crystal; space group; method; average nearest-neighbor distance around Ti (CN = 9) [Å]
Ti₂CdAu; P2₁/m, No. 11; DFT-r2SCAN; 2.857